Calculated properties

When BaMgZn2Ge2 (P-3m1) is calculated with DFT-r2SCAN, the nearest neighbours (Zn–Ge) is 2.53 Å, the nearest neighbours (Mg–Zn) is 2.86 Å and the nearest neighbours (Ba–Ge) is 3.37 Å.

We ran DFT-r2SCAN on LaMg2GaGe (I4mm, #107) and found that its nearest neighbours (Ga–Ge) is 2.50 Å, its nearest neighbours (Mg–Ga) is 2.74 Å and its nearest neighbours (La–Ge) is 3.34 Å.

When Fe2CrSe4 (P-1, #2) is calculated with DFT-r2SCAN, the nearest neighbours (Fe–Se) is 2.42 Å and the nearest neighbours (Cr–Se) is 2.55 Å.

We ran DFT-r2SCAN on RbHgF4 (C2/c, #15) and found that its nearest neighbours (Hg–F) is 2.03 Å and its nearest neighbours (Rb–F) is 2.77 Å.

When LaCoAl5 (P4/mmm, #123) is calculated with DFT-r2SCAN, the nearest neighbours (Co–Al) is 2.49 Å and the nearest neighbours (La–Al) is 3.03 Å.

When V4O3F9 (P1, #1) is calculated with r2SCAN+U, the nearest neighbours (V–O) is 1.63 Å and the nearest neighbours (V–F) is 1.90 Å.

We ran DFT-r2SCAN on AgAu5Zn6 (Cmmm, #65) and found that its nearest neighbours (Au–Zn) is 2.68 Å and its nearest neighbours (Ag–Zn) is 2.74 Å.

We ran DFT-r2SCAN on Fe2NiRh9 (P4/mmm) and found that its nearest neighbours (Ni–Rh) is 2.65 Å, its nearest neighbours (Rh–Rh) is 2.65 Å and its nearest neighbours (Fe–Rh) is 2.66 Å.

We ran r2SCAN+rVV10 on C18H13Cl2NO2 (P-1) and found that its nearest neighbours (C–H) is 1.08 Å, its nearest neighbours (C–O) is 1.21 Å, its nearest neighbours (C–N) is 1.30 Å, its nearest neighbours (C–C) is 1.37 Å and its nearest neighbours (C–Cl) is 1.74 Å.

We ran DFT-r2SCAN on MoPt2 (I4/mmm, #139) and found that its nearest neighbours (Mo–Pt) is 2.74 Å.

When La3Y2NbN6 (C2/m) is calculated with DFT-r2SCAN, the nearest neighbours (Nb–N) is 2.22 Å, the nearest neighbours (Y–N) is 2.43 Å and the nearest neighbours (La–N) is 2.54 Å.

When BaGeAs (P-6m2, #187) is calculated with r2SCAN+rVV10, the nearest neighbours (Ge–As) is 2.65 Å and the nearest neighbours (Ba–Ge) is 3.55 Å.

When NaBaIrF6 (P312, #149) is calculated with DFT-r2SCAN, the nearest neighbours (Ir–F) is 2.02 Å, the nearest neighbours (Na–F) is 2.27 Å and the nearest neighbours (Ba–F) is 2.60 Å.

When ScMg2Pd9 (P4/mmm, #123) is calculated with DFT-r2SCAN, the nearest neighbours (Mg–Pd) is 2.77 Å, the nearest neighbours (Pd–Pd) is 2.78 Å and the nearest neighbours (Sc–Pd) is 2.79 Å.

When Na2VSiO4(CO3) (P21/m) is calculated with r2SCAN+U, the nearest neighbours (C–O) is 1.24 Å, the nearest neighbours (Si–O) is 1.61 Å, the nearest neighbours (V–O) is 1.82 Å and the nearest neighbours (Na–O) is 2.24 Å.

When TaFe2B (Cmcm, #63) is calculated with DFT-r2SCAN, the nearest neighbours (Fe–B) is 2.12 Å and the nearest neighbours (Ta–B) is 2.44 Å.